rev-vdW-DF2 run on RuCl₄* + Si* → RuCl₃* + SiCl* step on the (0001) surface of Ru (remark: close to its periodic image, so may depend on the cell's size) finished: Ru-Cl bond length in the transition state (breaking bond) = 3.01 Å, TS Cl···Si distance (bond formation) = 2.56 Å, TS imaginary mode frequency with a frozen slab (absolute value) = 115 cm-1, Bader charge on the adsorbate in the transition state (net) = -0.73 e, ZPE(TS) − ZPE(reactant state) = -0.03 eV